DFT results

SevenNet-l3i5 (machine-learned potential) predicts that LaNi2Pt3 (space group Cmmm) has an arithmetic mean of the Voigt and Reuss shear moduli of 56.72 GPa, an isotropic Young's modulus in the Voigt–Reuss–Hill (VRH) scheme of 151.2 GPa, a max. Γ phonon freq. (computed cell) of 242.2 cm⁻¹, an E<sub>mix</sub> (ref. LaNi<sub>5</sub> and LaPt<sub>5</sub>, both P6/mmm) of -43.05 meV per atom, a ν<sub>H</sub> of 0.333 and a longitudinal sound velocity v<sub>l</sub> (polycrystalline) of 4.108 km s⁻¹. PBE+D3(BJ) predicts that ordered InP<sub>0.75</sub>Sb<sub>0.25</sub> (space group I-42m) has an arithmetic mean of the Voigt and Reuss shear moduli of 27.31 GPa, an isotropic Young's modulus in the Voigt–Reuss–Hill (VRH) scheme of 70.76 GPa, a stiffness matrix element C11 of 81.69 GPa, a stiffness matrix element C12 of 45.64 GPa, a stiffness matrix element C13 of 45.76 GPa and a stiffness matrix element C33 of 80.89 GPa. PET-OMat-S+D3(BJ) (machine-learned potential) predicts that antifluorite K<sub>2</sub>Se (space group Fm-3m) has an arithmetic mean of the Voigt and Reuss shear moduli of 6.51 GPa, an isotropic Young's modulus in the Voigt–Reuss–Hill (VRH) scheme of 17.62 GPa, a stiffness matrix element C11 of 30.37 GPa, a stiffness matrix element C12 of 14.92 GPa, a stiffness matrix element C44 of 5.81 GPa and a ν<sub>H</sub> of 0.354. GFN1-xTB (tight binding) predicts that Ga4As3P (space group P-43m) has an arithmetic mean of the Voigt and Reuss shear moduli of 29.40 GPa, an isotropic Young's modulus in the Voigt–Reuss–Hill (VRH) scheme of 75.93 GPa, a max. Γ phonon freq. (computed cell) of 289.3 cm⁻¹, an E<sub>mix</sub> (ref. GaAs and GaP, both F-43m) of -14.63 meV per atom, a ν<sub>H</sub> of 0.291 and an empirically estimated Vickers hardness of 4.439 GPa. MACE-MPA-0 (machine-learned potential) predicts that TiBiAl<sub>2</sub>O<sub>6</sub> (space group R3) has an arithmetic mean of the Voigt and Reuss shear moduli of 66.66 GPa, an isotropic Young's modulus in the Voigt–Reuss–Hill (VRH) scheme of 173.9 GPa, a stiffness matrix element C11 of 289.6 GPa, a stiffness matrix element C12 of 140.9 GPa, a stiffness matrix element C13 of 73.47 GPa and a stiffness matrix element C33 of 215.2 GPa. Stillinger-Weber (force field) predicts that ZnCd<sub>4</sub>SSe<sub>2</sub>Te<sub>2</sub> (space group Cm) has an arithmetic mean of the Voigt and Reuss shear moduli of 26.19 GPa, an isotropic Young's modulus in the Voigt–Reuss–Hill (VRH) scheme of 67.51 GPa, a max. Γ phonon freq. (computed cell) of 396.5 cm⁻¹, an E<sub>mix</sub> (ref. Zn<sub>5</sub>SSe<sub>2</sub>Te<sub>2</sub> and Cd<sub>5</sub>SSe<sub>2</sub>Te<sub>2</sub>, both Cm) of 20.25 meV per atom, a ν<sub>H</sub> of 0.289 and a longitudinal sound velocity v<sub>l</sub> (polycrystalline) of 3.954 km s⁻¹. rigid-ion Morse (force field) gives MgZnSn<sub>2</sub>O<sub>6</sub> (space group R3) an arithmetic mean of the Voigt and Reuss shear moduli of 64.34 GPa, an isotropic Young's modulus in the Voigt–Reuss–Hill (VRH) scheme of 168.8 GPa, a stiffness matrix element C11 of 288.2 GPa, a stiffness matrix element C12 of 115.1 GPa, a stiffness matrix element C13 of 81.43 GPa and a stiffness matrix element C33 of 228.0 GPa. PET-OMat-S (machine-learned potential) gives Fe<sub>2</sub>CoO<sub>3</sub> (space group I4/mmm) an arithmetic mean of the Voigt and Reuss shear moduli of 46.79 GPa, an isotropic Young's modulus in the Voigt–Reuss–Hill (VRH) scheme of 126.2 GPa, a stiffness matrix element C11 of 178.6 GPa, a stiffness matrix element C12 of 86.05 GPa, a stiffness matrix element C13 of 140.3 GPa and a stiffness matrix element C33 of 228.1 GPa.